formula	symmetry	system	method	remark	result
Ag5Bi3Sb4	Pmm2	-	r2SCAN meta-GGA	-	density of electronic states g(E) within roughly 0.4 eV on either side of the Fermi level 0.380 states/eV per atom
WMo3STe7	Pm	-	DFT-LDA	-	density of electronic states g(E) within roughly 0.4 eV on either side of the Fermi level 0.347 states/eV per atom
VSSe	P3m1, #156	-	PBE+D3(BJ)	-	density of electronic states g(E) within roughly 0.4 eV on either side of the Fermi level 0.504 states/eV per atom; spin polarization near EF -14.80 %; maximum spin magnetic moment on a single atom 0.775 μB
Mn2CdTe3	P3m1, #156	-1% uniaxial strain along [0001]	DFT (PBE)	-	density of electronic states g(E) within roughly 0.4 eV on either side of the Fermi level 0.300 states/eV per atom; maximum spin magnetic moment on a single atom 4.084 μB; E_strain 0.414 meV atom⁻¹; axial stress under uniaxial loading (tensile positive) -0.489 GPa
V5W2N7	P-6m2, #187	-	r2SCAN meta-GGA	-	density of electronic states g(E) within roughly 0.4 eV on either side of the Fermi level 0.337 states/eV per atom
RuHfSr3O7	I4mm, #107	+0.8% biaxial strain in the (001) plane	DFT (PBE)	doubtful	density of electronic states g(E) within roughly 0.4 eV on either side of the Fermi level 0.238 states/eV per atom; E_strain 1.307 meV atom⁻¹
Be3Pb3S2Se4	P4mm, #99	-	DFT (PBE)	-	density of electronic states g(E) within roughly 0.4 eV on either side of the Fermi level 0.121 states/eV per atom
B2 ZnAu	Pm-3m, #221	-	MS2	-	density of electronic states g(E) within roughly 0.4 eV on either side of the Fermi level 0.237 states/eV per atom
Co8W3Ti	P-4m2, #115	-	DFT (PBEsol)	-	density of electronic states g(E) within roughly 0.4 eV on either side of the Fermi level 1.537 states/eV per atom; spin polarization near EF -7.85 %; maximum spin magnetic moment on a single atom 0.289 μB
MoW2NbS8	Pmm2, #25	+2% biaxial strain in the (010) plane	GFN1-xTB (tight binding)	-	density of electronic states g(E) within roughly 0.4 eV on either side of the Fermi level 0.340 states/eV per atom; E_strain 8.484 meV atom⁻¹; avg. in-plane stress (+ = tension) 3.683 GPa
Ta6ZrC7	R-3m, #166	+2% uniaxial strain along [0001]	DFT (PBE)	-	density of electronic states g(E) within roughly 0.4 eV on either side of the Fermi level 0.297 states/eV per atom
SbB2N3	R32, #155	on the lattice of AlB2N3	rVV10	-	density of electronic states g(E) within roughly 0.4 eV on either side of the Fermi level 0.078 states/eV per atom
TiW3S2Se6	Pm, #6	-	DFT (PBE)	-	density of electronic states g(E) within roughly 0.4 eV on either side of the Fermi level 0.290 states/eV per atom
AlCu9PtIr	Imm2, #44	-4.5% biaxial strain in the (001) plane, other dimensions held	DFT-LDA	-	density of electronic states g(E) within roughly 0.4 eV on either side of the Fermi level 0.355 states/eV per atom; E_strain 73.42 meV atom⁻¹; avg. in-plane stress (+ = tension) -24.43 GPa
PtSSe	Cm, #8	-	rVV10	-	density of electronic states g(E) within roughly 0.4 eV on either side of the Fermi level 0.170 states/eV per atom; arithmetic mean of the Voigt and Reuss shear moduli 32.98 GPa; Young's modulus (Voigt–Reuss–Hill average) 81.81 GPa
MoWZr2S8	Pm, #6	+2% biaxial strain in the (001) plane	DFT-LDA	-	density of electronic states g(E) within roughly 0.4 eV on either side of the Fermi level 0.585 states/eV per atom
Ni2CoIrSi8	P2/m, #10	-	MS2	-	density of electronic states g(E) within roughly 0.4 eV on either side of the Fermi level 0.206 states/eV per atom
trinickel boride	Pnma, #62	-	WC	-	density of electronic states g(E) within roughly 0.4 eV on either side of the Fermi level 0.910 states/eV per atom
HgCd5Te6	P-3m1, #164	-	DFT (PBE)	doubtful	density of electronic states g(E) within roughly 0.4 eV on either side of the Fermi level 0.358 states/eV per atom
Nb3V4ZrN8	R3m, #160	at 10 GPa	DFT-LDA	-	density of electronic states g(E) within roughly 0.4 eV on either side of the Fermi level 0.623 states/eV per atom
SnNb2Ba3O9	Cmmm, #65	on the lattice of Ba3Ti2SnO9	r2SCAN meta-GGA	-	density of electronic states g(E) within roughly 0.4 eV on either side of the Fermi level 0.207 states/eV per atom
ordered Hf0.375Zr0.625N	P-6m2, #187	-	DFT-LDA	-	density of electronic states g(E) within roughly 0.4 eV on either side of the Fermi level 0.249 states/eV per atom
WO2	P21/c	-	rVV10	-	density of electronic states g(E) within roughly 0.4 eV on either side of the Fermi level 0.201 states/eV per atom
NaPd2	P63/mmc, #194	+2.4% biaxial strain in the (0001) plane	WC	-	density of electronic states g(E) within roughly 0.4 eV on either side of the Fermi level 0.670 states/eV per atom
Ir2CoAl3	C2/m	+2.4% uniaxial strain along [010], other dimensions held	r2SCAN meta-GGA	doubtful	density of electronic states g(E) within roughly 0.4 eV on either side of the Fermi level 0.276 states/eV per atom; spin polarization near EF 42.18 %
MoSi2C3	P3m1, #156	-	PW91	-	density of electronic states g(E) within roughly 0.4 eV on either side of the Fermi level 0.274 states/eV per atom
HfTiMo2Si8	Pm	-1.6% biaxial strain in the (100) plane	r2SCAN meta-GGA	-	density of electronic states g(E) within roughly 0.4 eV on either side of the Fermi level 0.364 states/eV per atom; E_strain 5.792 meV atom⁻¹; avg. in-plane stress (+ = tension) -3.837 GPa
ordered W0.375Mo0.625N	P-3m1, #164	-3% biaxial strain in the (0001) plane	AM05	-	density of electronic states g(E) within roughly 0.4 eV on either side of the Fermi level 0.384 states/eV per atom
Rh5CoAl6	Cmmm	-	DFT (PBE)	doubtful	density of electronic states g(E) within roughly 0.4 eV on either side of the Fermi level 0.329 states/eV per atom
NiCo3Si8	C2/m, #12	+1% biaxial strain in the (001) plane	DFT (PBEsol)	-	density of electronic states g(E) within roughly 0.4 eV on either side of the Fermi level 0.269 states/eV per atom; E_strain 2.191 meV atom⁻¹; avg. in-plane stress (+ = tension) 2.728 GPa
VNb3Ti2N6	Cm, #8	-3% biaxial strain in the (001) plane	r2SCAN meta-GGA	-	density of electronic states g(E) within roughly 0.4 eV on either side of the Fermi level 0.407 states/eV per atom
PbP	C2/m, #12	-	DFT-LDA	-	density of electronic states g(E) within roughly 0.4 eV on either side of the Fermi level 0.422 states/eV per atom